Calculated properties

* (Lu, Nb) co-doped monoclinic Hf0.5Zr0.5O2 (P21/c) with 12.5% Lu and 12.5% Nb on the cation sites, stress-free, Hf12Zr12Lu4Nb4O64 SQS supercell, one configuration: r2SCAN+rVV10 average Born effective charge of Lu 3.86 e, average Born effective charge of Hf 5.25 e, average Born effective charge of Zr 5.30 e, average Born effective charge of Nb 6.24 e, average Born effective charge of O -2.61 e
* tetragonal P42/nmc ZrO2 with Lu substituting 6.25% of the cation sites and charge-compensating vacancies on 1.56% of the O sites, on a (001) polar-phase template at 0% epitaxial strain, in its own energetically favored orientation, one Zr30Lu2O63 quasirandom configuration: r2SCAN+rVV10 average Born effective charge of Lu 3.95 e, average Born effective charge of Zr 5.39 e, average Born effective charge of O -2.69 e
* Lu-doped monoclinic HfO2 (P21/c) with Lu on 12.5% of cation sites and charge-compensating vacancies on 3.12% of O sites, stress-free, Hf28Lu4O62 SQS supercell, one configuration: r2SCAN+rVV10 average Born effective charge of Lu 3.79 e, average Born effective charge of Hf 5.06 e, average Born effective charge of O -2.53 e
* monoclinic (P21/c) ZrO2 with Lu on 12.5% of the cation sites and compensating vacancies on 3.12% of the O sites, stress-free, one quasi-random Zr28Lu4O62 cell: r2SCAN+rVV10 average Born effective charge of Lu 3.79 e, average Born effective charge of Zr 5.22 e, average Born effective charge of O -2.60 e
* polar Pca2₁ Hf0.5Zr0.5O2 containing Lu on 6.25% of cation sites together with compensating O-site vacancies on 1.56% of O sites, (111) film, in-plane biaxial strain -2%, a single quasi-random Hf15Zr15Lu2O63 configuration: r2SCAN+rVV10 average Born effective charge of Lu 3.86 e, average Born effective charge of Hf 5.21 e, average Born effective charge of Zr 5.30 e, average Born effective charge of O -2.63 e
* polar orthorhombic (Pca21) HfO2 with Lu on 3.12% of the cation sites and Nb on 3.12% of the cation sites, stress-free, one quasi-random Hf30LuNbO64 cell: r2SCAN+rVV10 average Born effective charge of Lu 3.92 e, average Born effective charge of Hf 5.22 e, average Born effective charge of Nb 6.16 e, average Born effective charge of O -2.60 e
* polar Pca2₁ HfO2 containing Lu on 6.25% of cation sites together with compensating O-site vacancies on 1.56% of O sites, (001) film, in-plane biaxial strain 0%, a single quasi-random Hf30Lu2O63 configuration: r2SCAN+rVV10 average Born effective charge of Lu 3.84 e, average Born effective charge of Hf 5.17 e, average Born effective charge of O -2.58 e